Calculated properties

CaPbNb2O6 (P4/mmm); SCAN (remark: doubtful: it includes the strain energy of another functional's geometry); formation energy -2.52 eV/atom
Fe3Rh (R-3m); r2SCAN meta-GGA (remark: doubtful: it includes the strain energy of another functional's geometry); formation energy -0.04 eV/atom